First-principles data

Task: estimate the r2SCAN meta-GGA result for AgIn7 (Fm-3m).
Answer: ratio of absorption cross-section to particle volume for a small sphere suspended in water at wavelengths of 400 to 700 nm 3.8 μm²/μm³ and ratio of absorption cross-section to particle volume for a small sphere suspended in water at wavelengths of 700 to 1350 nm 0.99 μm²/μm³

Q: What does r2SCAN meta-GGA give for RuZn15 (P-6m2)?
A: The density of states at the Fermi energy is 0.28 per eV per atom.

Task: estimate the r2SCAN meta-GGA result for CaY3Ru (P2_1/m).
Answer: mean Ca Bader volume 20.8 Å³, mean Y Bader volume 30.2 Å³ and mean Ru Bader volume 39.2 Å³

Task: estimate the r²SCAN+rVV10 result for CdI2-type HfS2.
Answer: magnitude of e²qQ/h at the S site 0.698 MHz and maximum sulfur nuclear quadrupole resonance (NQR) frequency 0.349 MHz

Q: What does r2SCAN meta-GGA give for FeRhPd2Pt2 (Pmc21)?
A: The per-atom electron population of the occupied Pt(5d) states is 9.0 and the band center ε_5d − EF of occupied Pt states is -3.48 eV.

Q: What does r2SCAN meta-GGA give for TlAsS2O8 (R-3)?
A: The hole eff. mass (ab plane) is 3.0 m_e and the m*h,∥c is 1.4 m_e.

Q: What does r2SCAN meta-GGA give for CaPd3Ge2 (C2/m)?
A: The mean Ca Bader volume is 13.5 Å³, the mean Pd Bader volume is 19.3 Å³ and the mean Ge Bader volume is 17.5 Å³.

Task: estimate the r2SCAN meta-GGA result for SrPt3Ga4 (P4/mmm).
Answer: bare plasma frequency ωpl 5.68 eV, root-mean-square Fermi velocity 7.39 ×10⁵ m/s, product of resistivity and mean free path 12.1 ×10⁻¹⁶ Ω m², lowest plasma frequency ωp 4.26 eV, maximum plasma frequency 6.27 eV and product of bulk resistivity and mean free path (ρ0λ) along the optimal axis 9.95 ×10⁻¹⁶ Ω m²

Q: What does r2SCAN meta-GGA give for CuAu2Zn3 (Cmmm) (remark: metallic, and in good metals electrons carry most of the heat)?
A: The B/G is 4.54, the longitudinal speed of sound is 3.75 km/s, the transverse speed of sound is 1.55 km/s, the Debye velocity is 1.75 km/s, the Debye temperature TD is 213 K and the minimum lattice thermal conductivity κ_min is 0.64 W/(m·K).

Task: estimate the r²SCAN+rVV10 result for W2MoTe4Se2 (P3m1).
Answer: mean atomic volume 24.6 Å3/atom

Q: What does r2SCAN meta-GGA give for Sc3Rh2Ga (P4/mmm)?
A: The per-atom electron population of the occupied Sc(3d) states is 1.8, the band center ε_3d − EF of occupied Sc states is -2.46 eV, the per-atom electron population of the occupied Rh(4d) states is 8.4, the band center ε_4d − EF of occupied Rh states is -2.93 eV, the per-atom electron population of the occupied Ga(4s) states is 1.2 and the band center ε_4s − EF of occupied Ga states is -6.66 eV.

Q: What does r2SCAN meta-GGA give for CoRh2Pt (P4/mmm)?
A: The CIE 1976 lightness is 89, the a* is 1, the CIELAB yellow-blue coordinate b* is 1 and the C* (CIELAB color) is 1.